Simulation summary

* La₃Ag₅Zn₆ in C2/m, neutral Cᵢ, 28-atom supercell, referenced to the pure elements: r2SCAN+D3(BJ)-ATM (remark: doubtful: it includes the strain energy of another functional's geometry) energy of formation 1.8 eV
* MnCoPd₆ in P4/mmm, neutral V_{Co}, 32-atom supercell, referenced to the pure elements: GGA-PBEsol energy of formation 1.0 eV
* ordered In₀.₂₅Ga₀.₂₅Al₀.₅N in C2/m, neutral Ga_{In}, 32-atom supercell, referenced to the pure elements: r²SCAN energy of formation -1.0 eV
* Cd₂Hg₃Zn₂Te₇ in Cm, neutral V_{Te} (site 2 of 7), 42-atom supercell, referenced to the pure elements: GGA-PBEsol energy of formation 1.5 eV
* MgRhIn2 in Cmcm, neutral N interstitial, 24-atom cell, from the pure elements: BEEF-vdW (remark: doubtful: it includes the strain energy of another functional's geometry) energy of formation 1.1 eV
* Fe3Co4 in R3m, neutral Co vacancy (next to 2 Co and 6 Fe), 28-atom cell, Co-rich: SOGGA (remark: doubtful: it includes the strain energy of another functional's geometry) energy of formation 2.0 eV
* La₂Pd₄Zn₃In in P4̄m2, neutral Laᵢ, 30-atom supercell, referenced to the pure elements: PET-OMAD-S (machine-learned potential) (remark: doubtful: it relaxed to a cell whose proportions differ from the given one's by over 8%) energy of formation 1.6 eV
* V₆IrAl in Pm3̄, neutral vanadium-on-iridium antisite defect, 32-atom supercell, referenced to the pure elements: LDA (remark: doubtful: it includes the strain energy of another functional's geometry) energy of formation 2.0 eV
* Ba₄CaSn₃O₁₂ in Im3̄m, neutral V_{Sn}, 40-atom supercell, referenced to the pure elements: HSE06 (remark: doubtful: it includes the strain energy of another functional's geometry) energy of formation 14.8 eV
* Sn2GeSi9 in P1, neutral Sn interstitial, 24-atom cell, from the pure elements: r2SCAN-L (remark: doubtful: it includes the strain energy of another functional's geometry) energy of formation 4.1 eV
* Pt₂BiSe₃ in R3̄m, neutral V_{Pt} (6-fold site), 48-atom supercell, referenced to the pure elements: r2SCAN+D3(BJ) energy of formation 1.2 eV
* V₂AlN in P6₃/mmc, neutral Al_{V}, 32-atom supercell, referenced to the pure elements: r²SCAN energy of formation 1.2 eV
* Ga8PAs7 in Cmm2, neutral Ga vacancy (site 3 of 4), 32-atom cell, from the pure elements: r²SCAN energy of formation 4.1 eV
* Zr₃Co₈Ni in Cm, neutral Zr_{Co} (site 1 of 4), 36-atom supercell, referenced to the pure elements: HSE06 (remark: doubtful: it includes the strain energy of another functional's geometry) energy of formation 1.3 eV
* MgPt₆Bi in P4/mmm, neutral V_{Pt} (next to 4 Mg and 8 Pt), 32-atom supercell, referenced to the pure elements: PET-OMAD-S (machine-learned potential) energy of formation 2.0 eV
* ordered In₀.₈₇₅Ga₀.₁₂₅As₀.₁₂₅Sb₀.₈₇₅ in Cm, neutral V_{Sb} (site 5 of 7), 48-atom supercell, referenced to the pure elements: MACE-MPA-0 (machine-learned potential) energy of formation 1.6 eV
* Ag₃NbSe₂Te₂ in Cmm2, neutral Nb_{Te}, 32-atom supercell, referenced to the pure elements: HSE06 (remark: doubtful: it includes the strain energy of another functional's geometry) energy of formation 5.3 eV
* Na₂Ga₂GeS₆ in Fdd2, neutral V_{Ga}, 44-atom supercell, referenced to the pure elements: r²SCAN energy of formation 4.3 eV
* La₆SnP₂Se₃ in P1̄, neutral Seᵢ, 36-atom supercell, referenced to the pure elements: MACE-MPA-0 (machine-learned potential) energy of formation 0.1 eV
* Mo₃ReS₄Se₄ in Imm2, neutral Reᵢ, 24-atom supercell, referenced to the pure elements: r²SCAN (remark: doubtful: it includes the strain energy of another functional's geometry) energy of formation 4.0 eV
* ZrSnS₄, neutral Sn_{Zr} in a sheet, 36-atom supercell, referenced to the pure elements: r²SCAN energy of formation 4.1 eV
* Cr₂FePt₉ in P4/mmm, neutral Pt_{Fe}, 48-atom supercell, referenced to the pure elements: GGA-PBEsol energy of formation 0.7 eV
* Fe2CoPt9 in P4/mmm, neutral Co vacancy, 48-atom cell, from the pure elements: MACE-MPA-0 (machine-learned potential) (remark: not the ground state) energy of formation 0.7 eV
* Rb₂PdAgF₆ in I4/mmm, neutral V_{F} (site 1 of 2), 30-atom supercell, referenced to the pure elements: r²SCAN (remark: doubtful: it includes the strain energy of another functional's geometry) energy of formation 2.9 eV